Calculated properties

Cu3NiAl4Se8 (P-4), double counting: fixed, bands: pbesol, kelvin: 600 | PBEsol+DMFT at 600 K with a fixed double counting, paramagnetic | energy gap from paramagnetic DMFT 1.5 eV | largest persistent on-site moment along one axis in the paramagnetic DMFT solution 0.94 μB | largest equal-time local moment ⟨m_z²⟩^(1/2) from dynamical mean-field theory (DMFT) 1.03 μB
silicon dioxide(110) surface (I-43m) | r²SCAN+rVV10 | surface energy σ 1.59 J/m^2 [experimental value: SiO2 (phase not stated): mean surface energy = 0.3 J/m²]
CoSn2O6 (P21212) | r²SCAN+U+rVV10 | formation energy per atom -1.59 eV/atom
MnNb8O7 (P4/mmm), double counting: following, bands: pbesol, kelvin: 600 | PBEsol+DMFT at 600 K | magnetic-ion character at the poorer band edge in DMFT, set to 0 if gapless or if a wide band determines the gap 0.00 %
AgInO(AsO4) (C2/m) | r²SCAN+rVV10 | formation energy per atom -1.18 eV/atom
ScMn4Si2 (P42/mnm) | r²SCAN | incompressibility 67 GPa
Cr5C2Se (Cmmm) | r²SCAN | magnetic moment 0.00 μB/atom
CaNiAu5As3 (Pmn21) | r²SCAN | formation energy per atom -0.32 eV/atom
LiV2O3 (C2/m) | r²SCAN+U | formation energy per atom -2.38 eV/atom
CoAgGe (P21/m) | r²SCAN | density 9.04 g/cc | E_hull (compound itself excluded from the hull) 50 meV/atom | E_coh 3.84 eV/atom | density of states at the Fermi level 0.16 per eV per atom
Co2ZnSi(331) surface (Fm-3m) | r²SCAN | electron work function 4.56 eV
MgAl10O16(NO2)6(NO3)6 (C2/m), no spin | r²SCAN+rVV10 | density 2.62 g/cc | E_coh 4.67 eV/atom
SrVO3F (P4/nmm) | r²SCAN | magnetic moment 0.00 μB/atom
Co2PdBi (P3) | r²SCAN+rVV10 (remark: the magnetic order is undecided) | maximum on-site magnetic moment 2.13 μB | magnetic polarization J 0.64 T | absolute DOS spin polarization at E_F 43 % | energy of the lowest non-ferromagnetic order relative to the ferromagnetic state 0.0 meV per magnetic atom
Mg6ZnFe17O31N (P1) | r²SCAN | magnetic moment 0.27 μB/atom
Cu15Fe3Sc16Ti2O37N2 (P-62m) | r²SCAN+U | density 4.55 g/cc
Cu5AgP2 (P4/mmm) | r²SCAN+rVV10 | volume per atom 12.6 A^3/atom
Pd8Si (I4/mmm) | r²SCAN | magnetic moment 0.00 μB/atom
Ti2P(210) surface (Pnnm) | r²SCAN | surface energy σ 2.30 J/m^2
Ti3W5Ru2(103) surface (P4/mmm) | r²SCAN | surface energy σ 3.37 J/m^2
KAsTeO6 (P312) | r²SCAN+rVV10 | formation energy per atom -1.46 eV/atom
Fe4Ti3O12 (P1) | r²SCAN+U | incompressibility 146 GPa
Ir5In (P2/m), no spin | r²SCAN | volume per atom 15.0 A^3/atom
CrHfTiO7 (P-3) | r²SCAN+rVV10 | magnetic moment 0.00 μB/atom
vanadium mononitride(11-21) surface (P-62m) | r²SCAN | surface energy σ 2.55 J/m^2
AcCoO3 (Pm-3m), species: O2, start: crystal | r²SCAN+U | first-stage gravimetric O2 release capacity 2.4 %
Ce2Al7 (Imma) | r²SCAN | maximum on-site magnetic moment 0.81 μB | magnetic polarization J 0.00 T | absolute DOS spin polarization at E_F 0.00 % | energy of the lowest non-ferromagnetic order relative to the ferromagnetic state -4 meV per magnetic atom
NiNb2N4 (P-1) | r²SCAN | formation energy per atom -0.73 eV/atom
TaNb3Mn8Sn4 (Pm-3m) | GGA-PBEsol | maximum on-site magnetic moment 0.59 μB | magnetic polarization J 0.19 T | absolute DOS spin polarization at E_F 88 % | energy of the lowest non-ferromagnetic order relative to the ferromagnetic state 21 meV per magnetic atom
LuCuMn2O4 (P-3m1) | r²SCAN+U | maximum on-site magnetic moment 4.00 μB | magnetic polarization J 0.00 T | energy of the lowest non-ferromagnetic order relative to the ferromagnetic state -83 meV per magnetic atom
Fe3(PO4)(OH)6·3H2O (R3m) | HSE06+D3 | computed minimum vertical gap between the valence and conduction bands 3.69 eV | density 2.77 g/cc | E_hull (compound itself excluded from the hull) 38 meV/atom
Sc2Fe3Ru (P63/mmc) | GGA-PBEsol (remark: the magnetic order is undecided) | maximum on-site magnetic moment 1.44 μB | magnetic polarization J 0.00 T | absolute DOS spin polarization at E_F 0.00 % | energy of the lowest non-ferromagnetic order relative to the ferromagnetic state -1 meV per magnetic atom